DFT results

Cu2GaBSe4 (I-4)
functional: TASK
mean electron mass: 0.17 electron masses

Ti2AlC MAX phase (P63/mmc)
functional: hybrid DFT (HSE06)
density of states within about 0.2 eV of the Fermi level: 0.243 states/eV per atom

CsAlS2 (C2/c)
functional: DFT (PBEsol)
remark: without LO-TO splitting
top optical phonon: 518 cm⁻¹

Ga3AlBAs5 (Imm2)
functional: DFT (PBEsol)
remark: without LO-TO splitting
top optical phonon: 565 cm⁻¹

BaCaAs2 (P-6m2), +2% uniaxial strain along [1-100], other dimensions held
functional: PET-OMat-S+D3(BJ) (machine-learned potential)
energy relative to the unstrained cell: 2.330 meV/atom
uniaxial stress, positive in tension: 1.232 GPa

CsBa2TaO5 (Immm)
functional: r2SCAN+D3(BJ)-ATM
remark: doubtful: it includes the strain energy of another functional's geometry
energy of formation: -2.96 eV per atom

cubic BAs (F-43m), +2.25% shear strain between [110] and [001]
functional: GFN1-xTB (tight binding)
energy relative to the unstrained cell: 3.176 meV/atom
shear stress: 3.457 GPa

Cu2PdZn4 (I4/mmm), on the lattice of Ir2PdZn4
functional: DFT (r2SCAN)
density of states within about 0.2 eV of the Fermi level: 0.361 states/eV per atom